First-principles data

compound & space group & system & theory & remark & result \\
\hline
Hg4LaCd & P4/mmm & - & PET-OMAD-S (machine-learned potential) & - & volume 24.0 A^3/atom \\
AuGeS$_2$Se & C2/m, #12 & - & HSE06+D3(BJ) & - & volume 21.9 A^3/atom \\
Nb$_5$Ti & P$\bar{6}$m2, #187 & - & LDA & doubtful: the cell and its end members may not have kept one structure & mixing enthalpy (reference states: Ti and Nb, both in space group P6/mmm) 7.580 meV per atom \\
AuClRb$_2$ & Cmcm, #63 & uniaxially strained by +2.4% along [010], zero transverse strain & HSE06 & without LO-TO splitting & highest phonon wavenumber at q = 0 (without LO–TO splitting) 131 cm-1 \\
PbSe$_4$Sn$_3$ & Cmmm, #65 & - & LDA & - & heat of formation -0.48 eV per atom \\
B$_4$NbTi & P6/mmm, #191 & - & PBEsol & - & ρ(300 K) 5.3 μΩ-cm \\
AlCuS$_4$Sn & I$\bar{4}$, #82 & - & MACE-MPA-0 (machine-learned potential) & - & heat of formation -0.61 eV per atom \\
AlAsGa$_2$N$_2$ & P3m1, #156 & - & PBEsol & without LO-TO splitting & highest phonon wavenumber at q = 0 (without LO–TO splitting) 612 cm-1 \\